Computed values

* AlVZnO4 (Imma, No. 74), Al_Zn (q = 0) defect, 28-atom supercell, elemental reference states: r2SCAN formation energy E_f -2.67 eV
* PtCaP (P-3m1, No. 164), Va_Ca (q = 0) defect, 54-atom supercell, elemental reference states: r2SCAN (remark: doubtful) formation energy E_f 4.11 eV
* Sn8GeSi7 (P-4, No. 81), Va_Sn (q = 0) defect (site 1 of 4), 32-atom supercell, elemental reference states: PET-OMAD-S (machine-learned potential) formation energy E_f 2.99 eV
* Ag2Au10La (P-1, No. 2), La_i (q = 0) defect, 26-atom supercell, elemental reference states: r2SCAN formation energy E_f 1.11 eV
* GaSc6YN8 (Pmm2, No. 25), Y_Sc (q = 0) defect (site 5 of 6), 32-atom supercell, elemental reference states: r2SCAN+rVV10 (remark: doubtful: the cells may differ in a second way, such as a distortion that only some of them made, so their differences needn't come from the stated change) formation energy E_f 1.10 eV
* RbSO2H (C2/m, No. 12), Va_Rb (q = 0) defect (10-fold site), 40-atom supercell, elemental reference states: LDA (remark: doubtful: it includes the strain energy of another functional's geometry) formation energy E_f 5.18 eV
* Ga2ScYN4 (P2/m, No. 10), Va_N (q = 0) defect (next to 3 Ga, 1 Sc and 2 Y), 32-atom supercell, elemental reference states: PBEsol formation energy E_f 2.74 eV
* Cu2Zr2GeSiSb2 (P-4m2, No. 115), Zr_Ge (q = 0) defect, 32-atom supercell, elemental reference states: vdW-DF-cx (remark: doubtful: it includes the strain energy of another functional's geometry) formation energy E_f 2.02 eV
* Ga3InAu4La2 (P-4m2, No. 115), Va_Au (q = 0) defect (site 3 of 3), 30-atom supercell, elemental reference states: r2SCAN formation energy E_f 1.56 eV
* MoZrN2 (P31m, No. 157), Zr_Mo (q = 0) defect (6-fold site), 36-atom supercell, elemental reference states: r2SCAN+rVV10 formation energy E_f -2.62 eV
* La8P3Se5 (R-3m), neutral Se vacancy (site 1 of 3), 32-atom cell, from the pure elements: r2SCAN+SOC (remark: doubtful: it includes the strain energy of another functional's geometry) formation energy E_f 5.14 eV
* Sn3GeSi2 (I-4m2, No. 119), Va_Ge (q = 0) defect, 30-atom supercell, elemental reference states: LDA (remark: doubtful: it includes the strain energy of another functional's geometry) formation energy E_f 2.32 eV
* NiPt4Ba2Ge3 (P-4m2, No. 115), Ni_Ge (q = 0) defect (4-fold site), 30-atom supercell, elemental reference states: HSE06 (remark: doubtful: it includes the strain energy of another functional's geometry) formation energy E_f 1.62 eV
* Al3B5N5P3 (Cm, No. 8), Va_Al (q = 0) defect (site 3 of 3), 32-atom supercell, elemental reference states: vdW-DF-cx (remark: doubtful: it includes the strain energy of another functional's geometry) formation energy E_f 5.37 eV
* V3Mo3Sn2 (R32), neutral V vacancy, 32-atom cell, from the pure elements: HSE06 (remark: doubtful: it includes the strain energy of another functional's geometry) formation energy E_f 2.93 eV
* Mo4TaN5 (Amm2, No. 38), N_i (q = 0) defect, 50-atom supercell, elemental reference states: HSE06 (remark: doubtful: it includes the strain energy of another functional's geometry) formation energy E_f 4.05 eV